{"compound": "BiSb5O8S", "space_group": "No. 1", "method": "DFT-PBEsol", "shear sound speed (polycrystalline) [km s⁻¹]": 1.886, "θD from the mean sound velocity [K]": 239.1}
{"compound": "YAlF6", "space_group": "No. 225", "system": "+3% (001) biaxial strain", "method": "DFT-HSE06", "volume per atom [A^3/atom]": 16.6}
{"compound": "CdSbO2F", "space_group": "No. 11", "system": "+1% biaxial strain in (100), no Poisson relaxation", "method": "SevenNet-l3i5+D3(BJ) (machine-learned potential)", "remark": "without LO-TO splitting", "ω_max(Γ) [cm⁻¹]": 630}
{"compound": "MnZrO3", "space_group": "No. 148", "method": "DFT-HSE06", "computed minimum direct energy gap [eV]": 4.750, "largest on-site spin moment [μB]": 4.418}